Computed values

Crystal, Case, Functional, Bader charge of the Cd atom [e], net Bader charge of all ligands [e], "Δz(Cd), outward positive [Å]", Minimum Cd-surface bond length [Å], Number of bonds still linking the Cd atom to the surface
CdF2(111) surface, "top Cd atom (originally bonded to 7 F) carrying 1 NH3, 1.50 nm² cell", r2SCAN+rVV10, 1.46, 0.17, 0.06, 2.29, 4